Task: estimate the B1WC result for InGaAl8As8Sb2 [C2] (remark: doubtful: it includes the strain energy of another functional's geometry).
Answer: ΔH_mix relative to GaAl4As4Sb (Imm2) and InAl4As4Sb (Imm2) 0.415 meV/atom